[r2SCAN+rVV10] TiO2 in non-crystalline form, one N2 molecule, solute at rest in its lowest-energy site in one amorphous cell, centred 2.07 Å from the nearest atom of the solute-free host, minimum solute–host separation r(N–Ti) = 2.43 Å (remark: a learned potential made the glass): net AIM charge on the molecule = -0.08 e, intramolecular bond length = 1.112 Å, max. glass-atom displacement = 0.44 Å, glass strain energy = 0.54 eV
[r2SCAN+rVV10] TiSi2O6 in non-crystalline form, one Cl2 molecule, at one cell's bottleneck, in a ring of 4 Ti, 5 Si and 9 O atoms, centred 2.2 Å from the nearest atom of the undisturbed glass, closest contact Cl to O 2.61 Å, at the transition state (remark: a learned potential made the glass; bonds of the glass change; for the intact gas, which may also react with the glass; counted from a lower form of the glass; a lower path may be missing): net AIM charge on the molecule = -0.02 e, intramolecular bond length = 1.949 Å, max. glass-atom displacement = 0.81 Å, glass strain energy = 1.09 eV
[r2SCAN+rVV10] GeSe2 in non-crystalline form, one HCl molecule, saddle point at a single cell's diffusion bottleneck, whose center is 2.49 Å from the closest atom of the guest-free glass, closest contact d(H–Se) = 2.13 Å (remark: a learned potential made the glass; one of the path's saddles is unconfirmed, so the barrier may be too low): net AIM charge on the molecule = -0.10 e, intramolecular bond length = 1.331 Å, max. glass-atom displacement = 0.84 Å, glass strain energy = 0.53 eV
[r2SCAN+rVV10] amorphous Y2Si2O7, one triplet O2 molecule, at one cell's bottleneck, in a ring of 2 Y, 3 Si and 5 O atoms, centred 1.61 Å from the nearest atom of the undisturbed glass, closest contact O to O 2.32 Å, at the transition state (remark: a learned potential made the glass; bonds of the glass change; the search can miss sites where the gas takes an electron or reacts; a lower path may be missing): net AIM charge on the molecule = -0.20 e, spin population on the molecule normalised to that of the free molecule = 0.90, intramolecular bond length = 1.236 Å, max. glass-atom displacement = 1.08 Å, glass strain energy = 2.01 eV
[r2SCAN+rVV10] silicon-rich hydrogenated amorphous silicon nitride (SiN:H) with 13% H (modelled as Si52N56H16), one N2 molecule, at one cell's lowest site, centred 2.36 Å from the nearest atom of the undisturbed glass, closest contact N to H 2.46 Å, at rest (remark: the glass is a bond-switching model; for the intact gas, which may also react with the glass): net AIM charge on the molecule = -0.04 e, intramolecular bond length = 1.113 Å, max. glass-atom displacement = 0.19 Å, glass strain energy = 0.04 eV
[r2SCAN+rVV10] GeS2 in non-crystalline form, one N2 molecule, solute at rest in its lowest-energy site in one amorphous cell, centred 3.78 Å from the nearest atom of the solute-free host, minimum solute–host separation r(N–S) = 3.28 Å (remark: a learned potential made the glass): net AIM charge on the molecule = -0.02 e, intramolecular bond length = 1.112 Å, max. glass-atom displacement = 0.07 Å, glass strain energy = 0.00 eV
[r2SCAN+rVV10] OSG network (SiCOH) of composition Si22C22O33H66 with as many CH3 groups as silicon atoms, one NO molecule, solute at rest in its lowest-energy site in one amorphous cell, centred 2.16 Å from the nearest atom of the solute-free host, minimum solute–host separation r(N–H) = 2.45 Å (remark: the glass is a bond-switching model; the search can miss sites where the gas takes an electron or reacts): net AIM charge on the molecule = -0.02 e, spin population on the molecule normalised to that of the free molecule = 0.97, intramolecular bond length = 1.165 Å, max. glass-atom displacement = 0.62 Å, glass strain energy = 0.04 eV
[r2SCAN+rVV10] SnO2 in non-crystalline form, one triplet O2 molecule, static, min.-energy site, 1 cell, d(center–nearest atom) = 1.28 Å in pristine glass, min. contact d(O···O) = 2.34 Å (remark: a learned potential made the glass; bonds of the glass change; the search can miss sites where the gas takes an electron or reacts): net AIM charge on the molecule = -0.20 e, spin population on the molecule normalised to that of the free molecule = 0.87, intramolecular bond length = 1.247 Å, max. glass-atom displacement = 1.04 Å, glass strain energy = 0.50 eV, deformation energy E_def remaining after guest removal = 0.04 eV
[r2SCAN+rVV10] MgSiO3 in non-crystalline form, one H2O molecule, solute at rest in its lowest-energy site in one amorphous cell, centred 2.45 Å from the nearest atom of the solute-free host, minimum solute–host separation r(H–O) = 1.81 Å (remark: a learned potential made the glass; bonds of the glass change; for the intact gas, which may also react with the glass): net AIM charge on the molecule = -0.03 e, r_max (longest bond in the molecule) = 0.989 Å, max. glass-atom displacement = 0.74 Å, glass strain energy = 0.37 eV
[r2SCAN+rVV10] amorphous SiOₓ with x = 1.5 (modelled as Si44O66), one N2 molecule, at one cell's lowest site, centred 3 Å from the nearest atom of the undisturbed glass, closest contact N to O 2.96 Å, at rest (remark: the glass is a bond-switching model; a lower site may be missing): net AIM charge on the molecule = -0.01 e, intramolecular bond length = 1.112 Å, max. glass-atom displacement = 0.07 Å, glass strain energy = 0.01 eV
[r2SCAN+rVV10] GeO2 in non-crystalline form, one H2 molecule, at one cell's bottleneck, in a ring of 7 Ge and 7 O atoms, centred 2.31 Å from the nearest atom of the undisturbed glass, closest contact H to O 2.49 Å, at the transition state (remark: a learned potential made the glass; one of the path's saddles is unconfirmed, so the barrier may be too low): net AIM charge on the molecule = 0.00 e, intramolecular bond length = 0.742 Å, max. glass-atom displacement = 0.37 Å, glass strain energy = 0.08 eV
[r2SCAN+rVV10] La2Si2O7 in non-crystalline form, one triplet O2 molecule, at one cell's bottleneck, in a ring of 2 La, 2 Si and 4 O atoms, centred 2 Å from the nearest atom of the undisturbed glass, closest contact O to O 2.37 Å, at the transition state (remark: a learned potential made the glass; bonds of the glass change; the search can miss sites where the gas takes an electron or reacts; a lower path may be missing): net AIM charge on the molecule = -0.22 e, spin population on the molecule normalised to that of the free molecule = 0.89, intramolecular bond length = 1.249 Å, max. glass-atom displacement = 0.50 Å, glass strain energy = 0.76 eV